Calculated properties

Formula  Symmetry  System  Functional  Remark  Result
wurtzite magnesium telluride  -  conduction-band electrons  PBEsol on HSE06 bands + SOC  -  drift mobility at 300 K 410 cm²/Vs; weighted mobility μw at 300 K 32 cm²/Vs; carrier diffusion coefficient at 300 K 11 cm²/s; τm(300 K) 44 fs; acoustic phonon contribution to resistivity (to the nearest 5%) 10; conductivity mass (300 K) 0.19 mₑ
Zn2GeSiAs4  I-42m  at 600 K  r2SCAN meta-GGA  -  lattice thermal conductivity κL in the a direction 11 W/m·K; phonon thermal conductivity along b 11 W/m·K; LTC along the c-axis 8.4 W/m·K
SrPt2O6  #162  -  r2SCAN meta-GGA  -  centroid of the Sr-projected phonon DOS 118 cm-1; centroid of the Pt-projected phonon DOS 193 cm-1; centroid of the O-projected phonon DOS 448 cm-1
BiSbSe3  #62  -  r2SCAN+rVV10 and r2SCAN  -  position of the strongest Raman peak 162 cm-1; strongest Raman peak area as % of total spectral area 28; Raman efficiency of the strongest peak 39000 ×10⁻⁹ per cm per sr; summed Raman efficiency ΣS_i (all peaks) 140000 ×10⁻⁹ per cm per sr; ⟨ε∞⟩ 13.74
Y2VRu3  P63/mmc  -  r2SCAN meta-GGA  -  resistivity ρa at T = 300 K 100 uOhm cm; resistivity parallel to c at 300 K 100 uOhm cm
SrIn3  P63/mmc  -  r2SCAN meta-GGA  without LO-TO splitting  ω_max(Γ) 142 cm-1
NaMnVO4  #62  -  r2SCAN+U  -  maximum phonon wavenumber 920 cm-1; highest Γ-point LO phonon wavenumber 920 cm-1; mean vibrational frequency 348 cm-1; Debye characteristic temperature from the first moment of the phonon spectrum 668 K; width of the largest phonon bandgap 273 cm-1; vibrational zero-point energy 64.8 meV per atom
Ba2CaB6O12  #167  -  r2SCAN meta-GGA  -  lattice vibrational free energy at 50 K 106 meV per atom; lattice vibrational free energy at 100 K 105 meV per atom; lattice vibrational free energy at 200 K 96 meV per atom; lattice vibrational free energy at 298 K 81 meV per atom; lattice vibrational free energy at 600 K 7 meV per atom; lattice vibrational free energy at 1000 K -141 meV per atom
NaSr3Be3(BO3)3F4  R3m  at 300 K  r2SCAN meta-GGA  -  phonon frequency at 50% of cumulative κ_lat (grain size 100 nm) 63 cm-1; phonon frequency at 90% of cumulative κ_lat (grain size 100 nm) 395 cm-1
Tm2Ni2Sn  P4/mbm  -  r2SCAN meta-GGA  -  bulk resistivity at room temperature 25 uOhm cm
AgZnAsO4  #82  -  r2SCAN + SOC  -  intrinsic carrier density at 900 K 2.3e+16 cm⁻³
CrB-type tantalum monoboride  -  -  r2SCAN meta-GGA  -  free-carrier plasma frequency 5.1 eV; RMS Fermi speed 0.75 ×10⁶ m/s; electron–phonon coupling-weighted log-average phonon energy ħω_log 29 meV; ħω̄_2 42 meV; EPC constant λ × second moment of the phonon energy ⟨ω²⟩ 450 meV²; phonon energy at 50% of the integrated e-ph coupling strength λ 23 meV
Ba2PO3N  Pnma  -  r2SCAN meta-GGA  -  constant-volume specific heat capacity at 298 K 0.353 J g⁻¹ K⁻¹
BaCoTeO6  #5  -  r2SCAN+U and HSE06  -  low-frequency dielectric constant 12
MgInGaSe4  #82  -  r2SCAN+rVV10  -  atomic volume 27 Å^3/atom
Cs4Mg3F10  Cmce  -  r2SCAN meta-GGA  -  strongest infrared line wavenumber 473 cm-1; maximum IR mode intensity 732 km/mol; combined IR intensity of all vibrational modes 3619 km/mol; highest LO frequency of the IR-active modes 544 cm-1